Simulation summary

Task: estimate the r2SCAN + Landauer transport result for the (43-74) TB in TaN (WC structure) (remark: this method missed its lab check on pure metals' clean boundaries; a lower structure may exist; sensitive to the cell, as the crystal has few channels).
Answer: area-normalized resistance 69.6 fΩ m², average reflection probability R 69.3 % and G/A (Landauer) 0.009959 ×10¹⁵ S/m²